Computed values

## TiNb₃Ru₄ (P4/mmm)
r²SCAN results
principal EFG component Vzz at the Ti site: -0.29 ×10²¹ V/m²
ηQ(Ti): 0.00
magnitude of CQ(Ti): 1.73 MHz
highest nuclear quadrupole resonance frequency of titanium: 0.371 MHz